Simulation summary

[r2SCAN+rVV10] hydroxylated wurtzite ZnO(0001), with 5.6 bridging OH per nm², surface O atom (bonded to 2 Zn, and to Sn of the adsorbate; 0.2 Å above the adsorbate-free surface's top heavy atom) beside the adsorbed product of the step O-H* + Sn(OMe)4 → O-Sn(OMe)3* + MeOH, coverage 0.92 per nm² (remark: the slab has an unscreened polarization field; the product may have lower forms): min. O-Zn bond distance = 1.99 Å, longest O-Zn bond distance = 2.19 Å, bond length between surface O and adsorbate Sn = 1.95 Å